{"compound": "PdAuSnSb", "system": "(11-20) film, about 8 Å thick", "method": "DFT-HSE06", "electronic density of states near the Fermi level (within about 0.2 eV) [states/eV per atom]": 0.347}
{"compound": "HCuOF", "space_group": "P21/c", "system": "neutral F vacancy, 32-atom cell", "method": "DFT-r2SCAN", "cell spin magnetic moment [μB]": 1, "maximum site-projected spin moment [μB]": 0.720}
{"compound": "Zn5S2SeTe2", "space_group": "R3m", "system": "(11-20) surface, 6.0 Å film", "method": "DFT-PBEsol", "surface energy γ [J/m^2]": 0.33}
{"compound": "Mg4YAg", "space_group": "Pmma", "system": "Ca substituting for Mg (next to 2 Ag, 8 Mg and 2 Y), 1 in 16", "method": "AM05", "electronic density of states near the Fermi level (within about 0.4 eV) [states/eV per atom]": 0.558}
{"compound": "tetragonal GaPd9Sn2", "space_group": "P4/mmm, tetragonal", "method": "DFT-PBEsol", "bulk modulus B [GPa]": 182}
{"compound": "tetragonal AgC2Na", "space_group": "P4/mmm, tetragonal", "system": "(110) face, 13.1 Å thin film", "method": "DFT-HSE06", "conduction band minimum below the vacuum level [eV]": 3.44}
{"compound": "monoclinic LiO", "space_group": "C2/m, monoclinic", "system": "Mg-for-Li substitution (Mg_Li), 6.25% Mg-doped", "method": "DFT-PBEsol", "cell spin magnetic moment [μB]": 1, "maximum site-projected spin moment [μB]": 0.419}
{"compound": "NbS2H", "space_group": "R3m", "system": "sheet, 4 layers", "method": "mTASK", "remark": "doubtful", "conduction band minimum below the vacuum level [eV]": 3.90}
{"compound": "triclinic In6IrSSe2", "space_group": "P1, triclinic", "system": "Br-for-Se substitution (Br_Se) (5-fold site), 1/6 substitution", "method": "MACE-MPA-0 (machine-learned potential)", "substitution energy E_sub [eV]": -0.36}
{"compound": "wurtzite CdS", "space_group": "P63mc, hexagonal", "system": "Te-for-Cd substitution (Te_Cd), 1/24 substitution", "method": "DFT-PBEsol", "calculated highest occupied to lowest unoccupied eigenvalue gap [eV]": 0.314}
{"compound": "rhombohedral Cr2MnSe6Ti", "space_group": "R3, rhombohedral", "system": "Sn-for-Cr substitution (Sn_Cr) (site 1 of 2), 1/6 substitution", "method": "DFT-r2SCAN", "substitution energy E_sub [eV]": 1.40}
{"compound": "2H-Se2W", "system": "Ir-for-W substitution (Ir_W), 1/8 substitution", "method": "r2SCAN+D3(BJ)", "calculated largest energy gap near the Fermi level [eV]": 0.220, "calculated highest occupied to lowest unoccupied eigenvalue gap [eV]": 0.000, "lab value": "undoped Se2W (layer-type, P63/mmc): band gap = 1.2 eV"}
{"compound": "corundum O3V2", "space_group": "R-3c, rhombohedral", "system": "Ti-for-vanadium substitution (Ti_V), 1/16 substitution", "method": "DFT-HSE06", "cell spin magnetic moment [μB]": 31, "maximum site-projected spin moment [μB]": 1.688}
{"compound": "Sc6Sn2O", "space_group": "P-3m1", "method": "DFT-PBEsol", "electronic density of states near the Fermi level (within about 0.4 eV) [states/eV per atom]": 1.080}
{"compound": "tetragonal CaGeNb", "space_group": "I4/mmm, tetragonal", "method": "HISS", "calculated band gap [eV]": 0.00}
{"compound": "Si2Te3", "system": "neutral Si-on-Te antisite in a sheet, 30-atom cell", "method": "DFT-HSE06", "electronic density of states near the Fermi level (within about 0.4 eV) [states/eV per atom]": 0.244}
{"compound": "TiRh3", "space_group": "Pm-3m", "system": "Ca substituting for Rh, 1 in 24", "method": "DFT-r2SCAN", "electronic density of states near the Fermi level (within about 0.4 eV) [states/eV per atom]": 0.823}
{"compound": "cubic AuBiTe", "space_group": "P213, cubic", "system": "(001) face, 6.9 Å thin film", "method": "DFT-r2SCAN", "surface energy γ [J/m^2]": 0.22}
{"compound": "orthorhombic K2MnSe2", "space_group": "Ibam, orthorhombic", "system": "neutral H interstitial (H_i), cell size N_atoms = 30", "method": "DFT (LDA)", "remark": "not the ground state", "calculated largest energy gap near the Fermi level [eV]": 0.612, "calculated highest occupied to lowest unoccupied eigenvalue gap [eV]": 0.612}
{"compound": "SrCa3Pd4", "space_group": "P4/mmm", "method": "SOGGA", "remark": "doubtful: it includes the strain energy of another functional's geometry", "formation enthalpy [eV/atom]": -0.48}
{"compound": "hexagonal Ge2Ni3Sr", "space_group": "P63/mmc, hexagonal", "method": "HISS", "electronic density of states near the Fermi level (within about 0.4 eV) [states/eV per atom]": 0.342}
{"compound": "monoclinic Pt2SSeSnTe4", "space_group": "Cm, monoclinic", "method": "rVV10", "mean atomic volume [Å³ per atom]": 26.6}
{"compound": "Hf4NbZn5", "space_group": "P4/mmm", "method": "DFT-PBEsol", "remark": "doubtful", "electronic density of states near the Fermi level (within about 0.2 eV) [states/eV per atom]": 0.514}
{"compound": "monoclinic Ge3Sn2Te5", "space_group": "Cm, monoclinic", "system": "neutral Cu interstitial (Cu_i), pure-element reservoirs, 40-atom supercell", "method": "LAK", "remark": "doubtful: it includes the strain energy of another functional's geometry", "ΔE_f [eV]": 1.58}